Task: estimate the PBEsol ΔSCF on r2SCAN+rVV10 geometries result for a C atom (in CO; bonded to O, and to C and Si of the surface) of reacted CO (turned into C2H3O (with CH3 from the slab, on Si)) on α-cristobalite SiO2(101) with a surface Si–CH3 density of 4.9 nm⁻² (surface coverage 0.61 nm⁻²) (remark: not checked against measurements; other products may be lower; less sure, as electrons probably drifted into a level that the hole pulls down).
Answer: core-level C 1s binding-energy shift (relative to C bonded to O in gaseous CO) -4.55 eV

Q: What does r2SCAN ΔSCF on r2SCAN+rVV10 geometries give for a C atom (bonded to 2 H, C and Si) of intact adsorbed Si(nPr)(OMe)3 on hydroxylated monoclinic HfO2 (-111) facet with 2.3 terminal OH and 2.3 μ-OH groups per nm² (surface coverage 0.76 nm⁻²) (remark: not checked against measurements)?
A: The core-level C 1s binding-energy shift (relative to C bonded to 2 H, C and Si in gaseous Si(nPr)(OMe)3) is -0.90 eV, the initial-state part of the C 1s shift (relative to C bonded to 2 H, C and Si in gaseous Si(nPr)(OMe)3) is 0.25 eV and the final-state (screening) part of the C 1s shift (relative to C bonded to 2 H, C and Si in gaseous Si(nPr)(OMe)3) is -1.15 eV.

Task: estimate the PBEsol ΔSCF on r2SCAN+rVV10 geometries result for a C atom (bonded to H, 2 C and Ru; one of 4 alike) of intact adsorbed tricarbonyl(1,3-cyclohexadiene)ruthenium on bare Ru(0001) (coverage 0.99 per nm²) (remark: not checked against measurements; at best metastable, as a reacted form is lower; a charge-transfer final state, so the main line may lie higher).
Answer: core-level C 1s binding-energy shift (relative to C bonded to H, 2 C and Ru in gaseous Ru(chd)(CO)3, 1.43, 1.51 and 2.22 Å from its heavy neighbours, after adding the adsorbate-free surface's work function) -1.04 eV

Q: What does PBEsol ΔSCF on r2SCAN+rVV10 geometries give for a C atom (in C4H9S; bonded to 2 H and 2 C; the lower in binding energy of 2 such) of reacted BuSH (split into C4H9S (on Mo) and H (on Mo)) on clean Mo(110) surface (surface coverage 0.89 nm⁻²) (remark: not checked against measurements; other products may be lower)?
A: The core-level C 1s binding-energy shift (relative to C bonded to 2 H and 2 C in gaseous BuSH, 1.52 and 1.53 Å from its heavy neighbours, after adding the adsorbate-free surface's work function) is -1.21 eV.